Computed values

At the r2SCAN+rVV10//rev-vdW-DF2 level, the reaction H2* → 2 H* on Mo(110) precovered with 2.3 PhEt per nm² (1.75 nm² cell, PhEt: ethylbenzene) (remark: the same calculation in rev-vdW-DF2 missed its lab check on clean surfaces' barriers; it may split as it lands) shows an activation barrier from the adsorbed reactant of 0.11 eV.

According to RPBE//rev-vdW-DF2, the reaction Ti(CH3NCH2)(N(CH3)2)2(Cp)* → Ti(N(CH3)2)2(Cp)* + CH3NCH2* on Si-terminated C54-TiSi2(111) has an activation barrier from the adsorbed reactant of 1.88 eV.

At the optB88-vdW//rev-vdW-DF2 level, the reaction cyclo[C(C)CHCHCHCH]* → cyclo[C(C)CCHCHCH]* + H* on Rh(211) (remark: the same calculation in rev-vdW-DF2 missed its lab check) shows an activation barrier from the adsorbed reactant of 0.91 eV.

At the rev-vdW-DF2 level, decomposition of adsorbed COOH to adsorbed CO and adsorbed OH on the Ru(0001) surface (remark: this method missed its lab check) shows an activation barrier from the adsorbed reactant of 0.45 eV.

According to r2SCAN+rVV10//rev-vdW-DF2, the Ir(111) surface reaction C4(star, ad) → CCC(ad) + C(ad) (star-C4: three bare carbon atoms around a fourth) (remark: the same calculation in rev-vdW-DF2 missed its lab check) has an activation barrier from the adsorbed reactant of 0.74 eV.

At the RPBE//rev-vdW-DF2 level, the reaction Ni(CH2CHCH)* → Ni* + CH2CHCH* on Al/Ni-terminated NiAl(110) precovered with 6.4 Al(CH3) per nm² (0.94 nm² of surface per periodic cell) (remark: the layer rearranges into a higher form than its reference, and a lower one may exist; an adsorbed state may be short-lived; the barrier may be far too high, as the path may not begin at the reactant's lowest pose; the saddle has no imaginary mode on a rigid slab; the barrier may be too low, as DFT didn't follow the whole path) shows an activation barrier from the adsorbed reactant of 1.09 eV and a reverse activation barrier from the separately adsorbed products of 1.08 eV.

At the optB88-vdW//rev-vdW-DF2 level, Mo(NH3)Cl* → Mo(NH3)* + Cl* on the Mo/N-terminated β-Mo2N(001) surface (remark: the same calculation in rev-vdW-DF2 missed its lab check; the top lies below the separated reactants or products) shows an activation barrier from the adsorbed reactant of 0.20 eV.

According to RPBE//rev-vdW-DF2, the surface dissociation step CH3CH2CH2CH3* + * → CH3CH2CH2CH2* + H* on Al/Rh-terminated RhAl(110) (remark: the reactant is unbound in this method, so this means little) has an activation barrier from the adsorbed reactant of 1.01 eV.

According to r2SCAN+rVV10//rev-vdW-DF2, the conversion of molecularly adsorbed O2 to 2 surface-bound O atoms on Si-terminated MoSi2(112) (tetragonal phase, preadsorbed O areal density 7.3 nm⁻²) (1.24 nm² of surface per periodic cell) (remark: the same calculation in rev-vdW-DF2 missed its lab check on clean surfaces' barriers; the surface itself rearranges; the layer rearranges into a lower form than its reference; an adsorbed state may be short-lived; it may split as it lands; the layer has a lower arrangement that the search missed; counts from the reactant's rearranged layer; the top may be too high, as its layer is in a higher form than the reactant's; may include a further rebuilding of the surface) has an activation barrier from the adsorbed reactant of 0.67 eV.